{"compound": "Y4Ta16Bi4Sb5O4", "space_group": "Cmmm", "method": "r2SCAN+rVV10", "magnetization M [μB/atom]": 0.00}